r2SCAN + SOC run on CaAg2 (Imma) (remark: not checked against measurements) finished: product ρλ of resistivity and mean free path (constant mean free path, along a) = 12.2 ×10⁻¹⁶ Ω m², product ρλ of resistivity and mean free path (constant mean free path, along b) = 19.5 ×10⁻¹⁶ Ω m², product ρλ of resistivity and mean free path (constant mean free path, along c) = 16.1 ×10⁻¹⁶ Ω m², product ρλ of resistivity and mean free path (constant mean free path, averaged over directions) = 15.3 ×10⁻¹⁶ Ω m²
RPBE run on LaCu2Si2 (I4/mmm) (remark: not checked against measurements) finished: product ρλ of resistivity and mean free path (constant mean free path, along a) = 17.0 ×10⁻¹⁶ Ω m², product ρλ of resistivity and mean free path (constant mean free path, along c) = 14.9 ×10⁻¹⁶ Ω m², product ρλ of resistivity and mean free path (constant mean free path, averaged over directions) = 16.2 ×10⁻¹⁶ Ω m²
RPBE run on Ni2AuSn4 (R-3m) (remark: not checked against measurements) finished: product ρλ of resistivity and mean free path (constant mean free path, along a) = 10.9 ×10⁻¹⁶ Ω m², product ρλ of resistivity and mean free path (constant mean free path, along c) = 21.5 ×10⁻¹⁶ Ω m², product ρλ of resistivity and mean free path (constant mean free path, averaged over directions) = 13.1 ×10⁻¹⁶ Ω m²